According to PBE, zinc incorporated on the gallium sublattice in ordered Al$_{0.75}$Ga$_{0.25}$N in Pm$\bar{3}$m (1 out of 4) (remark: doubtful: it includes the strain energy of another functional's geometry) has a ΔE$_{sub}$ of 1.64 eV.
At the r2SCAN level, the Mg$_2$Hg(100) surface in Pnma (film 12.2 angstroms in thickness) shows a calculated electronic band gap of 0.00 eV. As measured, bulk Mg2Hg (phase not stated) has a band gap of 0 eV (a metal, no gap).
According to PET-OMat-S (machine-learned potential), a sheet of Ti5AlI2 in I4/mmm (1 layer) (remark: doubtful: it includes the strain energy of another functional's geometry) has an E$_f$ of -0.36 eV per atom.
According to LDA, ordered Sc$_{0.5}$In$_{0.5}$N in R$\bar{3}$m has a directional harmonic mean hole mass ⟨1/m$_h$*⟩⁻¹ of 0.406 m_0.
According to PET-MAD-S 1.6 (machine-learned potential), the ordered NbAs$_{0.5}$P$_{0.5}$(010) surface in Imm2 (film 3.4 angstroms in thickness) has a surface energy per unit area of 1.96 J m-2.
At the LDA level, HfZrTi$_2$S$_8$ in P2 (remark: doubtful: it includes the strain energy of another functional's geometry) shows a mixing enthalpy with respect to P21212 ZrTiS$_4$ and P21212 HfTiS$_4$ of 0.108 meV per atom.
According to PBEsol, the PtPd$_2$(001) surface in I4/mmm (film 11.9 angstroms in thickness) has a work function of 5.18 eV.
At the PBEsol level, a neutral zirconium-site vacancy (next to 6 N) in Zr$_3$CN$_2$ in P$\bar{3}$m1 (simulation box of 24 atoms) shows an average outward displacement of the defect's nearest neighbors of 0.111 angstrom and a maximum change in position of a host atom of 0.111 angstrom.
At the HSE06@PBE level, the baddeleyite-type HfO$_2$(001) surface (film 7.9 angstroms in thickness) shows a calculated electronic band gap of 6.07 eV. When bulk HfO2 (monoclinic, P21/c) is measured, the band gap is 5.7 eV.
According to PBE+D3(BJ), a two-dimensional crystal of CuSnO$_2$ in P4mm (4-layer-thick film) (remark: doubtful) has an average DOS within approximately ±0.2 eV of the Fermi level of 0.383 states/eV per atom.
According to r2SCAN, the Sc$_4$YN$_5$(100) surface in C2/m (film 18.8 angstroms in thickness) has an ionisation energy of 3.88 eV.
At the PBE level, the (10-10) surface of δ′-NbN in P63/mmc (10.2 Å film) (remark: doubtful: it includes the strain energy of another functional's geometry) shows a surface energy per unit area of 2.18 J m-2.